Calculated properties

[transition-state theory on rev-vdW-DF2//r2SCAN+rVV10] methylated amorphous SiO2 as a model for SiOCH, with 2.8 Si–CH3 nm⁻² and 1.4 OH nm⁻², H2 adsorbed on a full inhibitor layer of hexafluoroacetylacetone (enol) (bound by Hhfac + OH* → C5HO2F6* + H2O; 0.7 per nm²), in-plane cell area 1.45 nm², pressure of the gas 10 Pa (remark: r2SCAN+rVV10 missed its lab check on layers' densities and losses; one patch of a glass that a learned potential made; the slab may have a lower form): log10 θ_mol,eq (fractional, non-reactive) at 250 °C = -7.3
[r2SCAN] low-density non-crystalline InGaZnO4 (mass density 5.53 g/cm³), Ga atom (bonded to 4 O at 1.86 to 1.88 Å), defect-free, melt-quenched sample 2 (remark: such values missed their lab check; a learned potential made the glass): nuclear quadrupole coupling constant C_Q of ⁷¹Ga = -15.9 MHz, quadrupole asymmetry parameter η = 0.30
[transition-state theory on HSE06-D3(BJ)//r2SCAN+rVV10] non-crystalline Si3N4 with 4.3 surface NH2 and 4.3 surface NH per square nanometer, tetrakis(dimethylamido)hafnium adsorbed on a full inhibitor layer of trichloro(propyl)silane (bound by Si(nPr)Cl3 + H* → SiC3H7Cl2* + HCl; 2.6 per nm²), in-plane cell area 1.16 nm², pressure of the gas 10 Pa (remark: not checked against measurements; one patch of a glass that a learned potential made; the slab has a lower form; with estimated vibrations): log10 θ_mol,eq (fractional, non-reactive) at 250 °C = -8.1
[one-shot HSE06 on r2SCAN+rVV10 orbitals and geometries] free-standing (-111) slab of monoclinic (P21/c) HfO2 with 5 cation layers, 1 H2O adsorbed on each surface per 44 Å² cell (remark: this method missed its lab check; sensitive to the arrangement of H; the k-mesh can miss a band edge): ionization energy from the bulk VBM averaged over both surfaces = 7.19 eV
[transition-state theory on rev-vdW-DF2//r2SCAN+rVV10] Ru(10-10) (clean surface), MoO2Cl2 adsorbed, 0.92 nm² supercell (remark: this method missed its lab check on desorption; its electronic state is in doubt; r2SCAN+rVV10's magnetism here may be an artefact): Arrhenius desorption activation energy of the intact molecule at 250 °C = 4.35 eV, log10 of the molecular desorption rate constant in s⁻¹ at 150 °C = -33.9, log10 of the molecular desorption rate constant in s⁻¹ at 250 °C = -23.9, log10 of the molecular desorption rate constant in s⁻¹ at 350 °C = -17.2, log10 of the molecular desorption rate constant in s⁻¹ at 450 °C = -12.4
[r2SCAN on r2SCAN+rVV10 geometries] (110) surface of molybdenum with a 2×1 superstructure of oxygen in threefold hollows at half-monolayer coverage, surface O atom (bonded to 3 Mo, and to Si of the adsorbate; 0.3 Å above the adsorbate-free surface's top heavy atom) beside reacted SiHMe3 (split into C3H9Si (on O) and H (on Mo)), surface coverage 0.89 nm⁻² (remark: other products may be lower): net Bader charge of the oxygen atom in the ground state = -1.42 e, Bader charge of O with the core hole (hole charge included) = -0.91 e
[r2SCAN with HSE06 band edges] diamond cubic silicon (space group Fd-3m), cadmium at a substitutional site (Cd(Si)) (remark: a charge may not be stable): (−/2−) defect level above the top of the valence band = 1.07 eV, (−/2−) defect level below the bottom of the conduction band = 0.07 eV; vs measured: Si (Fd-3m): defect level above the valence band 0.55 eV (for Cd, double acceptor, singly charged level), defect level below the conduction band 0.45 eV (for Cd, double acceptor, doubly charged level)